Simulation summary

formula; space group; system; functional; remark; mean outward relaxation of the nearest neighbours around the defect [Å]; maximum change in position of a host atom [Å]
Al3Ga2BAs6; Pm; neutral vacant Al site (site 2 of 3), supercell size: 24 atoms; r2SCAN meta-GGA; -; -0.085; 0.221
CrIr2Zn; P4/mmm; neutral Zn-on-Cr antisite, 32-atom cell; r2SCAN meta-GGA; -; 0.035; 0.075
Cs2IrPdO6; P-3m1; neutral Cs vacancy, 30-atom cell; r2SCAN meta-GGA; not the ground state; 0.011; 0.098
Tl2YAcSe4; P2/m; neutral Tl-on-Ac antisite defect, supercell size: 32 atoms; r2SCAN meta-GGA; -; -0.139; 0.160
ZrCo2Zn; P4/mmm; neutral Zr-on-Zn antisite, 32-atom cell; r2SCAN meta-GGA; -; 0.067; 0.136
Cu4AgCa; F-43m; neutral Cu-on-Ag antisite defect, supercell size: 24 atoms; r2SCAN meta-GGA; -; -0.022; 0.024
PdHfSi; Pnma; neutral Pd-on-Si antisite defect, supercell size: 24 atoms; r2SCAN meta-GGA; -; 0.047; 0.155
Ru4NbTi3; P4/mmm; neutral vacant Ti site (site 1 of 2), supercell size: 32 atoms; r2SCAN meta-GGA; -; 0.013; 0.120
copper indium ditelluride (CuInTe2); R3m; neutral Te-on-In antisite defect, supercell size: 28 atoms; r2SCAN meta-GGA; -; 0.178; 0.805
Mo12PtAg2Al; P2/m; neutral Mo vacancy (next to 2 Ag, 1 Al, 10 Mo and 1 Pt), 32-atom cell; r2SCAN meta-GGA; -; -0.018; 0.161
ZnRhRuTi; P4mm; neutral Zn-on-Ru antisite defect, supercell size: 32 atoms; r2SCAN meta-GGA; -; 0.010; 0.067
Nb4B2SnGe; P-6m2; neutral Sn-on-Ge antisite defect, supercell size: 32 atoms; r2SCAN meta-GGA; -; 0.092; 0.099